DFT results

native copper oxide modeled as Cu₂O(100) with 5.6 bridging OH nm⁻², bis(ethylcyclopentadienyl)ruthenium adsorbed on a full inhibitor layer of bis(dimethylamino)dimethylsilane (bound by SiMe2(NMe2)2 + H* → SiC4H12N* + C2H7N; 1.4 per nm²), 10 Pa gas pressure, 1.43 nm² cell | transition-state theory on HSE06-D3(BJ)//r2SCAN+rVV10 (remark: not checked against measurements; with estimated vibrations) | log10 of the equilibrium fractional coverage by the intact molecule, ignoring reactions (250 °C): -6.3
Ge in place of one Co atom 4.1 Å below the Al/Co-terminated CoAl(110) surface | rev-vdW-DF2 | height of Ge above the clean surface's top atoms: -4.02 Å | displacement of Ge from the lattice site: 0.12 Å | distance from Ge to the nearest Al: 2.55 Å | distance from Ge to the nearest Co: 2.73 Å | Bader charge of Ge: -1.32 e | largest displacement of a host atom: 0.21 Å